Simulation summary

Ag₂PdMg₄ [R-3m, rhombohedral], Hg at the Ag position (HgAg), substituted fraction x = 1/8; DFT-HSE06; substitutional energy -0.27 eV
Al₂BP₂As [P3m1, trigonal], Sb at the As position (SbAs) (next to 4 Al), substituted fraction x = 1/8; DFT (LDA) (remark: doubtful: it includes the strain energy of another functional's geometry); substitutional energy 1.61 eV
Mo₄Ge₃Si₅ [P4mm, tetragonal], Nb at the Mo position (NbMo) (site 4 of 4), substituted fraction x = 1/16; r2SCAN+D3(BJ)-ATM; substitutional energy -0.04 eV
Ga3AlP2Sb2 [R3m], Zn substituting for Ga (site 1 of 3), 1 in 12; PET-OMAD-S (machine-learned potential); substitutional energy 0.22 eV
AlFe₈Ti₃ [P3m1, trigonal], Mn at the Ti position (MnTi) (next to 1 Al, 12 Fe and 3 Ti), substituted fraction x = 1/9; PET-OMat-S (machine-learned potential); substitutional energy 1.19 eV
Ga₅PtCa [P4/mmm, tetragonal], Zn at the Ga position (ZnGa) (12-fold site), substituted fraction x = 1/20; DFT-HSE06 (remark: doubtful: it includes the strain energy of another functional's geometry); substitutional energy 0.18 eV
Pt2PdAu9 [P4/mmm], Cu substituting for Au (site 2 of 4), 1 in 18; BEEF-vdW (remark: doubtful: it includes the strain energy of another functional's geometry); substitutional energy -0.14 eV
IrPd5 [P-6m2], Ag substituting for Pd (site 2 of 3), 1 in 45; DFT-r2SCAN; substitutional energy -0.11 eV
211 MAX phase AlNb₂C, Mo at the Al position (MoAl), substituted fraction x = 1/8; r2SCAN+rVV10 (remark: doubtful); substitutional energy 1.92 eV
MgZn5S5Se [P3m1], Bi substituting for Se, 1 in 4; PBEsol+D3(BJ) (remark: doubtful: it includes the strain energy of another functional's geometry); substitutional energy 3.04 eV
Nb₄Sr₃O₁₂ [Im-3, cubic], Hf at the Nb position (HfNb), substituted fraction x = 1/8; DFT-HSE06; substitutional energy -2.45 eV
CuUBa₂O₆ [I4/m, tetragonal], H at the O position (HO) (4-fold site), substituted fraction x = 1/18; DFT-r2SCAN; substitutional energy 3.54 eV